Calculated properties

Task: estimate the GGA-PBEsol result for RhCu5 (R32).
Answer: ΔH_f 0.0 eV per atom

Q: What does GGA-PBEsol give for HgZn3SeTe3 (R3m)?
A: The ΔH_f is -0.4 eV per atom.

Q: What does r²SCAN give for Sc3Zn2In (P4/mmm)?
A: The ΔH_f is -0.5 eV per atom.

Task: estimate the HSE result for KScSe2 (R-3m).
Answer: ΔH_f -1.8 eV per atom

Q: What does rev-vdW-DF2 give for a two-dimensional structure of HfSnS2Te2 (P2/m) (1L nanosheet)?
A: The ΔH_f is -0.6 eV per atom.

Q: What does WC give for ZrCo6Si6 (P6/mmm) (remark: doubtful: it includes the strain energy of another functional's geometry)?
A: The ΔH_f is -0.7 eV per atom.

Q: What does r²SCAN give for ScRhPtSn (I-4m2)?
A: The ΔH_f is -0.9 eV per atom.

Task: estimate the HSE result for Y2Fe3Si (P63/mmc) (remark: doubtful: it includes the strain energy of another functional's geometry).
Answer: ΔH_f -0.1 eV per atom

Q: What does r²SCAN give for Ag2InGaSeTe3 (P1)?
A: The ΔH_f is -0.4 eV per atom.

Q: What does optB86b-vdW give for Hf4Ti3CN6 (R3m) (remark: doubtful: it includes the strain energy of another functional's geometry)?
A: The ΔH_f is -1.8 eV per atom.

Q: What does PET-OMAD-S (machine-learned potential) give for Y3CuAl3Ge2 (P-62m)?
A: The ΔH_f is -0.7 eV per atom.

Task: estimate the GAM result for VNbO4 (Cmm2) (remark: doubtful: it includes the strain energy of another functional's geometry).
Answer: ΔH_f -2.0 eV per atom

Q: What does SevenNet-l3i5 (machine-learned potential) give for Co8SiGe3 (Pm)?
A: The ΔH_f is -0.3 eV per atom.

Task: estimate the SG4 result for Zr2Se3 (R-3) (remark: doubtful: it includes the strain energy of another functional's geometry).
Answer: ΔH_f -1.4 eV per atom

Task: estimate the GGA-PBEsol result for RuCuAl3 (I4mm).
Answer: ΔH_f -0.4 eV per atom

Task: estimate the HSE result for RuOs2Pd4 (C2/m).
Answer: ΔH_f 0.2 eV per atom